ZrIr6Ge3Si3 in P-6m2 by DFT-PBE → formation energy -0.33 eV/atom
TiSn3O8 in I-42m by PET-OMAD-S (machine-learned potential) → volume 11.0 Å³/atom
TmCoS3 in Pnma by DFT-PBE → formation energy -1.48 eV/atom
CdSeMoO6, sheet, ε_biax = +0.5% in plane by DFT-r2SCAN → electron affinity 5.12 eV
Sr3SiSe in P3m1, #156, under 4 GPa by GLLB-SC → electron effective mass 0.41 m_e
Ta2NbN3 in P-62m, #189, under 4 GPa by DFT-PBEsol → density of states at the Fermi level 0.123 states/eV per atom
NiO8Cl2, sheet, ε_biax = +0.5% in plane by PBEsol+U → electron affinity 4.73 eV
ordered GaP0.6As0.4 in R3m, #160, biaxially strained by -1.5% in the (0001) plane by PET-MAD-S 1.6 (machine-learned potential) → volume 20.7 Å³/atom
InAlPSb in Pmm2, #25 by DFT-PBEsol → lowest optical phonon at the zone centre (negative if imaginary) 62.74 cm⁻¹
Fe4Hf3Si6 in I4/mmm by DFT-PBE → formation energy -0.57 eV/atom
Ge5C in P3m1 by DFT-PBEsol → volume 19.2 Å³/atom
NbAs in I4_1md, #109, in the NbP lattice by PET-OMAD-S (machine-learned potential) → shear modulus (Hill average) 91.18 GPa, Young's modulus (Hill average) 244.0 GPa, elastic constant C11 365.6 GPa, elastic constant C12 253.1 GPa, elastic constant C13 199.5 GPa, elastic constant C33 278.5 GPa
In2GaAlP4 in Cm, #8, biaxially strained by -3% in the (001) plane by GFN1-xTB (tight binding) → energy relative to the unstrained cell 15.50 meV/atom, mean in-plane stress, positive in tension -3.558 GPa
Rh4SnAs in R-3m, #166 by DFT-PBEsol → volume 16.6 Å³/atom
K2TlSbBr6 in Fm-3m, #225 by DFT-PBE → calculated band gap 1.27 eV
In2CS in P3m1, #156, biaxially strained by +1% in the (0001) plane by PBE+D3(BJ) → volume 21.4 Å³/atom
CuInSnO4 in Pmc2_1, #26, under 7.5 GPa by DFT-r2SCAN → calculated band gap 0.00 eV
ordered GeS0.5Se0.5 in P2_1/m, #11 by rev-vdW-DF2 → hole mass (harmonic mean over directions) 0.477 m_e
LiMo3S6 in P-3m1, at 1.5 GPa by PBE+D3(BJ) → change in volume -2.296 %
Hf2SSe2Te in Cm, #8, -1.2% [001] uniaxial strain by PBE+D3(BJ) → density of states within about 0.4 eV of the Fermi level 0.155 states/eV per atom, energy relative to the unstrained cell 1.253 meV/atom, uniaxial stress, positive in tension -1.165 GPa
Ba3ZnP2O in P4/mmm by DFT-PBE → formation energy -1.24 eV/atom
TiGe in F-43m, #216 by GW (G0W0 from LDA) (remark: doubtful: the step to a band edge, which was taken from another method's bands, may not hold here) → calculated band gap 0.35 eV
Pd2Ni2GeSi3 in Pm, +1.5% biaxial strain in the (001) plane by DFT-PBEsol → lattice constant a 5.489 Å, lattice constant b 3.458 Å, lattice constant c 5.789 Å, density 7.362 g/cm³, mean distance to the nearest neighbour 2.353 Å, shortest distance from Ge to its first shell of neighbours 2.337 Å
AlB5N3P3 in Cm, #8 by PBE+D3(BJ) → lattice constant a 12.80 Å, lattice constant b 2.928 Å, lattice constant c 8.990 Å, density 2.523 g/cm³, mean distance to the nearest neighbour 1.610 Å, β of the conventional cell 122.5 °
Li4YTaO6 in C2, #5, under uniaxial strain of +2.4% in the [100] direction, other dimensions fixed by PBE0@PBE → calculated smallest direct gap 6.589 eV
CdZn4S4Se in R3m, #160, under +4.5% shear between [1-100] and [0001] by DFT-PBEsol → hole mass (harmonic mean over directions) 0.349 m_e
high quartz (SiO2), biaxially strained by +0.5% in the (0001) plane by DFT-PBEsol → strain normal to the (0001) plane -0.603 %
CaNb2O6 in Fm-3m by SevenNet-0 (machine-learned potential) → bulk modulus 187 GPa
Pt3In3Ga2 in Pmm2, #25 by PET-OMat-S (machine-learned potential) → volume 20.5 Å³/atom
BaSrTi2O6 in P4/mmm, #123, -0.75% [001] uniaxial strain by PET-OMAD-S (machine-learned potential) → lowest optical phonon at the zone centre (negative if imaginary) -138.3 cm⁻¹
Ru2NiSi6 in I4/mmm by DFT-PBE → formation energy -0.31 eV/atom
AgNiHf2F11 in C2/m, #12 by PBE+U → formation energy -3.43 eV/atom